- GeI3 (R-3), (11-23) surface: r2SCAN+rVV10 surface energy 0.13 J/m²